{"compound": "RhFeBaAs2 (100)", "space_group": "I-4m2, No. 119", "system": "thickness t = 7.9 Å", "method": "r2SCAN+rVV10", "surface energy [J/m2]": 0.9}